DFT results

- ordered Mo₀.₅W₀.₅ (space group Amm2): LDA (remark: doubtful) electronic DOS in a window of about ±0.2 eV centered on the Fermi energy 0.525 states/eV per atom
- MgLaScCd (space group F-43m): r²SCAN electronic DOS in a window of about ±0.2 eV centered on the Fermi energy 1.122 states/eV per atom, average electron speed at the Fermi level 2.671 10⁵ m/s
- IrNi₅ (space group Cmmm), -0.75% biaxial strain in the (010) plane: HSE (remark: doubtful: the cell isn't fully relaxed) electronic DOS in a window of about ±0.2 eV centered on the Fermi energy 0.241 states/eV per atom, spin polarization near EF -1.77 %, largest atomic spin magnetic moment 1.050 μB, E_strained − E_unstrained 0.894 meV/atom, average in-plane stress (σxx + σyy)/2 (tensile > 0) -0.866 GPa
- Ti₂PdNi₃Al₂ (space group P-4m2), +3% shear strain between [001] and [100]: r²SCAN electronic DOS in a window of about ±0.2 eV centered on the Fermi energy 0.752 states/eV per atom, E_strained − E_unstrained 2.448 meV/atom, shear stress 2.321 GPa
- InCu₂SiS₄ (space group I-42m): HSEsol+SOC electronic DOS in a window of about ±0.2 eV centered on the Fermi energy 0.214 states/eV per atom
- HfTaAl (space group Ima2): r²SCAN electronic DOS in a window of about ±0.2 eV centered on the Fermi energy 0.414 states/eV per atom, Drude plasma energy ħω_p averaged over directions 2.929 eV, orientationally averaged ρλ figure of merit 23.55 10⁻¹⁶ Ω m²
- MoAlB₄ (space group P6/mmm): HSE electronic DOS in a window of about ±0.2 eV centered on the Fermi energy 0.306 states/eV per atom
- Al₄Se₃S₂ (space group C2/m), on the lattice of In4Se3S2: HSE electronic DOS in a window of about ±0.2 eV centered on the Fermi energy 0.246 states/eV per atom
- AsTe2 (space group P-3m1): LDA electronic DOS in a window of about ±0.2 eV centered on the Fermi energy 0.617 states/eV per atom, average electron speed at the Fermi level 10.02 10⁵ m/s
- WTaRh₆ (space group P-6m2): GGA-PBEsol electronic DOS in a window of about ±0.2 eV centered on the Fermi energy 0.625 states/eV per atom, shear modulus (VRH average) 157.4 GPa, polycrystalline Young's modulus (Hill) 403.4 GPa, elastic constant C11 525.0 GPa, elastic constant C12 197.5 GPa, elastic constant C13 184.7 GPa
- NbPdSi (space group I4mm): r²SCAN electronic DOS in a window of about ±0.2 eV centered on the Fermi energy 0.518 states/eV per atom, average electron speed at the Fermi level 3.832 10⁵ m/s, Drude plasma energy ħω_p averaged over directions 3.950 eV, ħω_p,ab 4.516 eV, bare c-axis plasma frequency ωp,c 2.449 eV, orientationally averaged ρλ figure of merit 14.33 10⁻¹⁶ Ω m²
- CaNiRuGe₂ (space group I-4m2): GGA-PBEsol electronic DOS in a window of about ±0.2 eV centered on the Fermi energy 0.380 states/eV per atom, shear modulus (VRH average) 61.60 GPa, polycrystalline Young's modulus (Hill) 155.9 GPa, elastic constant C11 187.3 GPa, elastic constant C12 81.58 GPa, elastic constant C13 73.60 GPa
- HfMoSi₂C₄ (space group P3m1), -1% biaxial strain in the (0001) plane: LDA+SOC (remark: doubtful: the average over energy may be far from the value at the Fermi level itself, and can even change the other way) electronic DOS in a window of about ±0.2 eV centered on the Fermi energy 0.389 states/eV per atom
- Ba₃SnO (space group Pm-3m), on the lattice of Sr3SnO: HSE electronic DOS in a window of about ±0.2 eV centered on the Fermi energy 0.050 states/eV per atom
- CuZn₅ (space group R32): r²SCAN electronic DOS in a window of about ±0.2 eV centered on the Fermi energy 0.155 states/eV per atom
- ZrPt₂S₂Te₄ (space group P3m1), +2.25% biaxial strain in the (0001) plane: rVV10 electronic DOS in a window of about ±0.2 eV centered on the Fermi energy 0.502 states/eV per atom, E_strained − E_unstrained 8.985 meV/atom, average in-plane stress (σxx + σyy)/2 (tensile > 0) 2.519 GPa
- MgLaPd₂Si (space group I-4m2): HSE electronic DOS in a window of about ±0.2 eV centered on the Fermi energy 0.497 states/eV per atom
- CsIn5Bi2 (space group P3m1): WC (remark: doubtful) electronic DOS in a window of about ±0.2 eV centered on the Fermi energy 0.557 states/eV per atom
- W3Ta2C5 (space group P-6m2), on the lattice of W3Mo2C5: GGA-PBEsol electronic DOS in a window of about ±0.2 eV centered on the Fermi energy 0.392 states/eV per atom
- La₂RhNiB₂N₂ (space group P-4m2): HSE electronic DOS in a window of about ±0.2 eV centered on the Fermi energy 0.213 states/eV per atom, shear modulus (VRH average) 81.98 GPa, polycrystalline Young's modulus (Hill) 211.8 GPa, elastic constant C11 255.6 GPa, elastic constant C12 118.8 GPa, elastic constant C13 119.7 GPa
- Mn2FeIn (space group F-43m), on the lattice of Mn2FeAl: r²SCAN electronic DOS in a window of about ±0.2 eV centered on the Fermi energy 1.110 states/eV per atom, average electron speed at the Fermi level 2.588 10⁵ m/s, spin polarization near EF -61.99 %, largest atomic spin magnetic moment 3.490 μB
- Ag8In (space group I4/mmm): LDA electronic DOS in a window of about ±0.2 eV centered on the Fermi energy 0.276 states/eV per atom
- hcp Ni (space group P63/mmc): GGA-PBEsol electronic DOS in a window of about ±0.2 eV centered on the Fermi energy 1.980 states/eV per atom, spin polarization near EF -82.88 %, largest atomic spin magnetic moment 0.641 μB; vs lab value: Ni (fcc, Fm-3m): ordered moment = 0.6 μB (for Ni, 0 K, neutron diffraction)
- Cd₃GeN (space group Pm-3m), on the lattice of Mg3GeN: AM05 electronic DOS in a window of about ±0.2 eV centered on the Fermi energy 0.397 states/eV per atom
- NbRh2Zn (space group P4/mmm), on the lattice of MoRh2Zn: r²SCAN electronic DOS in a window of about ±0.2 eV centered on the Fermi energy 0.662 states/eV per atom, average electron speed at the Fermi level 5.913 10⁵ m/s, Drude plasma energy ħω_p averaged over directions 7.258 eV, ħω_p,ab 7.267 eV, bare c-axis plasma frequency ωp,c 7.242 eV, orientationally averaged ρλ figure of merit 6.281 10⁻¹⁶ Ω m²
- Zr₂CuPdAl₂ (space group C2/m): PBEsol+SOC electronic DOS in a window of about ±0.2 eV centered on the Fermi energy 1.211 states/eV per atom, largest atomic spin magnetic moment 0.009 μB
- BaCaSb2N2 (space group P-4m2): GGA-PBEsol (remark: doubtful) electronic DOS in a window of about ±0.2 eV centered on the Fermi energy 0.392 states/eV per atom
- ScNbC2 (space group R-3m), on the lattice of TiNbC2: r2SCAN-L electronic DOS in a window of about ±0.2 eV centered on the Fermi energy 0.142 states/eV per atom
- TaRh2Ga (space group I4/mmm), on the lattice of HfRh2Ga: GGA-PBEsol electronic DOS in a window of about ±0.2 eV centered on the Fermi energy 0.689 states/eV per atom, average electron speed at the Fermi level 2.883 10⁵ m/s, bare c-axis plasma frequency ωp,c 4.671 eV, orientationally averaged ρλ figure of merit 14.99 10⁻¹⁶ Ω m², bulk resistivity × MFP, c direction 9.962 10⁻¹⁶ Ω m²
- MgCu₄In (space group F-43m): r²SCAN electronic DOS in a window of about ±0.2 eV centered on the Fermi energy 0.432 states/eV per atom
- PtPdSi₄ (space group P4/mmm), at 5 GPa: GGA-PBEsol electronic DOS in a window of about ±0.2 eV centered on the Fermi energy 0.321 states/eV per atom
- zirconium monogermanide (space group Pnma): LDA electronic DOS in a window of about ±0.2 eV centered on the Fermi energy 0.257 states/eV per atom